Calculated properties

* Ba2SrIn2O6 (I4/mmm): DFT (r2SCAN) d_NN(In–O) 2.09 Å, d_NN(Ba–O) 2.57 Å, d_NN(Sr–O) 2.64 Å